RbCuTeS₃ (space group Pbca, no. 61) / DD-r2SCANH with spin-orbit coupling / calculated band-gap energy: 2.2 eV; vs observed: RbCuTeS3 (phase not stated): band gap = 1.95 eV
ordered In₀.₈Ga₀.₂P (space group I4̄m2, no. 119) / hybrid DFT (HSE06) / calculated band-gap energy: 1.5 eV; vs observed: In0.8Ga0.2P (alloy, F-43m): band gap = 1.54 eV (single crystal, 300 K, direct, absorption)
GaSi₄C₄N (space group R3m, no. 160) / DD-r2SCANH with spin-orbit coupling / calculated band-gap energy: 3.3 eV
Cs₂AlTi₂BO₈ (space group Pna2₁, no. 33) / G0W0 with spin-orbit coupling / calculated band-gap energy: 6.9 eV
CsScIBr3 (space group P21/c) / hybrid DFT (HSE06) / calculated band-gap energy: 4.2 eV
Se₂O₅ (space group P2₁/c, no. 14) / hybrid DFT (HSE06) / calculated band-gap energy: 4.7 eV
Ca₂PbSiO₄I₂ (space group P1̄, no. 2) / r2SCAN+rVV10 / calculated band-gap energy: 4.2 eV
Zn5BeSe4Br4 (space group P222) / G0W0 with spin-orbit coupling / calculated band-gap energy: 3.3 eV